Compound, System, Functional, Remark, Lower bound on log10(r_uptake on Mo(110) / r_uptake on AlN) at 250 °C, Upper limit of log10 of the uptake rate on Mo(110) over that on AlN at 250 °C
"bare Mo(110) versus AlN(0001), with NH2 on three in four of the top Al atoms and NH3 on the rest", "initial uptake of MoO2Cl2 after the inhibitor butylphosphonic acid (100 Pa; a layer with a one-molecule gap in each cell wherever it stays), P_prec = 10 Pa", transition-state theory on rev-vdW-DF2//r²SCAN+rVV10 (no better than guessing on published processes), "this method missed its lab check on sticking probabilities; first steps on ideal surfaces, not a film's selectivity; the limits are for a further step that takes 1 s or no time; this approach missed its lab check on selectivity", -10.3, -7.1